| Crystal | Symmetry | Theory | Remark | Ti<sub>3</sub>InN–Sc<sub>3</sub>InN mixing energy (Pm-3m endmembers as reference) [meV atom⁻¹] |
|---|---|---|---|---|
| Sc2TiInN | P4/mmm | LDA | doubtful: it includes the strain energy of another functional's geometry | 25.00 |